millerite (NiS), (101̄0) facet, slab: large
functional: BEEF-vdW, on RPBE's structures
BEEF-vdW sulfur adsorption energy E_ads: 0.35 eV

(001)-oriented AgPd₂₀IrGe₈Te₆ surface [Cm], slab: large
functional: BEEF-vdW, on RPBE's structures
BEEF-vdW sulfur adsorption energy E_ads: -1.26 eV

Ni3RhSe8 [R-3], (10-11) surface, slab: large
functional: BEEF-vdW, on RPBE's structures
BEEF-vdW sulfur adsorption energy E_ads: 0.16 eV